DFT results

Calculations on C54 TiSi2 with Mg substituted on Ti sites at the (113) twin boundary (substituting on the most open Ti site, one solute atom per 0.72 nm², with a the shortest axis and c the longest) with DFT (r2SCAN) (remark: not checked against measurements) yield an E_seg vs. substitutional solute in bulk TiSi2 (E_seg < 0: segregation favored) of -0.95 eV.

Calculations on an atom of molybdenum in place of titanium at the coherent boundary between the (001) face of C54 TiSi2 and the O-terminated (0001) face of α-quartz SiO2 (area per solute 0.59 nm², commensurate at 1:1 surface cells, twist angle of 0.1°, in-plane strains of -2.9% and -3.4% in SiO2, lattice axes labelled a < b < c) with DFT (PBEsol) (remark: not checked against measurements; an idealized interface, with no sites tried inside the SiO2) yield an E_seg at the most stable segregation site, relative to a substitutional site in bulk TiSi2 (negative if bound) of 0.14 eV.

With DFT (r2SCAN), we obtain for Mn in place of Si at the coincidence-lattice heterointerface of C54 TiSi2(001) and N-terminated wurtzite AlN(000-1) (substituting for Si 2.8 Å from the interface plane, 1 solute per 0.79 nm², 4:9 surface-cell match, 0.1° rotation, AlN strained 2.5% and 1.9%, a < b < c setting) (remark: not checked against measurements; an idealized interface, with no sites tried inside the AlN) an E_seg vs. substitutional solute in bulk TiSi2 (E_seg < 0: segregation favored) of -1.72 eV.

With DFT (r2SCAN), we obtain for W substituting for Si at the coincidence interface of C54 TiSi2(001) with Ru(0001) (one solute atom per 0.79 nm², matched at 1:3 surface cells, rotated by 29.9°, Ru strained by 2% and 1.4%, with a the shortest axis and c the longest) (remark: not checked against measurements; an idealized interface, with no sites tried inside the Ru) an E_seg at the most stable segregation site, relative to a substitutional site in bulk TiSi2 (negative if bound) of -0.68 eV.

Calculations on W substituting for Si at the coincidence interface of C54 TiSi2(001) with two sheets of graphene (substituting for Si 2.0 Å from the interface plane, one solute atom per 0.59 nm², matched at 1:4 surface cells, rotated by 0.1°, graphene strained by -2.8% and -3.4%, with a the shortest axis and c the longest) with r²SCAN+rVV10 (remark: not checked against measurements; an idealized interface, with no sites tried inside the graphene) yield an E_seg vs. substitutional solute in bulk TiSi2 (E_seg < 0: segregation favored) of -1.75 eV.